ordered Sc0.75Ga0.25N (No. 47), with the lattice vectors of Sc3InN4 by r2SCAN+rVV10 => G_VRH 115.0 GPa, E_Hill 279.1 GPa, Poisson's ratio from the Hill-averaged bulk and shear moduli 0.214, longitudinal wave speed cL in a polycrystal 8.241 km/s, polycrystalline transverse sound velocity 4.971 km/s
BiMn2SbO6 (No. 8) by PET-OMat-S (machine-learned potential) => G_VRH 35.85 GPa, E_Hill 93.01 GPa